[revTPSS] wurtzite CdSe (P63mc): shear modulus (isotropic average) = 13.5 GPa, aggregate Young's modulus = 36.9 GPa, orientation-averaged Poisson's ratio = 0.371, elastic stiffness constant C11 = 66.7 GPa, elastic stiffness constant C12 = 40.9 GPa, elastic stiffness constant C13 = 34.9 GPa [experiment: shear modulus = 15.3 GPa, Young's modulus = 50 GPa, Poisson's ratio = 0.37, C11 = 74.1 GPa, C12 = 45.2 GPa (single crystal, 298 K), C13 = 39.3 GPa (hexagonal, single crystal, constant electric field)]